{"compound": "Ruddlesden-Popper Ba2ZrO4", "space_group": "I4/mmm", "system": "+1% uniaxial strain along [001]", "method": "HSE06", "mean transverse normal strain [%]": -0.241}
{"compound": "TeAs2", "space_group": "P-3m1", "system": "under uniaxial strain of +0.75% in the [1-100] direction", "method": "r²SCAN+D3(BJ)", "mean transverse normal strain [%]": -0.296}